DFT results

Within r2SCAN meta-GGA, an O atom (bonded to 2 In and 2 Zn; 3.12 Å from the defect) at interstitial H (charge -1; as a hydroxyl; nearest metals In at 2.5 Å, Zn at 2.6 Å, In at 2.8 Å, Zn at 2.8 Å and Zn at 2.8 Å) in InGaZnO4 in a low-density amorphous state at 4.75 g/cm³ (remark: such values missed their lab check; a learned potential made the glass; metals trap two of the electrons, and in HSE06 such forms are almost never as stable as charge +1; includes a lasting rearrangement of the glass) is found to have a ¹⁷O NMR quadrupolar coupling parameter C_Q of 2.57 MHz and an EFG asymmetry parameter η of 0.75.